Simulation summary

Compound & Space group & Case & Method & Remark & Result \\
\hline
Heusler MnCo$_2$Si & - & (110) face, film 5.9 angstroms in thickness & PBEsol & - & density of states within about 0.2 eV of the Fermi level 0.848 states/eV per atom; spin polarisation near the Fermi level 12.92 %; largest spin moment on one atom 3.206 μB \\
hexagonal In$_2$GaAlO$_6$ & P$\bar{6}$m2, #187 & Ti$_{In}$, sublattice concentration 1/6 & PBE & - & lattice constant a 3.325 Å; lattice constant c 11.97 Å; mean distance from the doped site to its 6 nearest neighbours 2.084 Å; change in volume per atom -1.547 % \\
A15 Ta$_3$Au & - & - & r2SCAN & doubtful & density of states within about 0.4 eV of the Fermi level 1.062 states/eV per atom \\
monoclinic Cd$_5$SeTe$_4$ & Cm, #8 & Va$_{Cd}$[0] (site 3 of 5), 30 atoms per supercell & PBEsol & - & mean outward shift of the defect site's first shell of neighbours -0.084 Å; largest shift of a host atom 0.371 Å \\